Simulation summary

| crystal | space group | system | theory | remark | result |
|---|---|---|---|---|---|
| BeHg₂MgTe₄ | I4̄ | - | DFT-PBEsol | - | hole eff. mass (directional harmonic avg.) 0.196 m₀; Hill shear modulus 17.23 GPa; E_VRH 45.73 GPa; single-crystal elastic constant C11 57.80 GPa; single-crystal elastic constant C12 36.62 GPa |
| Rb2KTlI4 | P2/m | - | DFT (LDA) | without LO-TO splitting | highest phonon wavenumber at q = 0 (without LO–TO splitting) 120 1/cm |
| STi | P6₃/mmc | -1.6% isotropic strain within the (101̄0) plane | HISS | - | calculated band gap E_g 0.0 eV |
| Nb2Pd | I4/mcm | -0.8% biaxial strain in the (001) plane | MS2 | - | average DOS within approximately ±0.2 eV of the Fermi level 1.089 states/eV per atom |